Computed values

r2SCAN+U+rVV10 predicts that Rb2CrI4 in I4/mmm has a volume of 41.4 Å³/atom.
r2SCAN meta-GGA gives EuNi2 in Fd-3m a colour CIELAB (L*) of 79, a colour CIELAB (a*) of 1, a colour CIELAB (b*) of 1 and a colour CIELAB (C*) of 2.
r2SCAN meta-GGA predicts that EuAl4 in I4/mmm has an interband ε2 (3 eV) of 25 and an interband ε2 (5 eV) of 4.7.
r2SCAN meta-GGA gives Sc3Au2Sn in Cmmm a reflectance (450 nm) of 46 %, a reflectance (550 nm) of 43 %, a reflectance (633 nm) of 46 % and a reflectance (650 nm) of 46 %.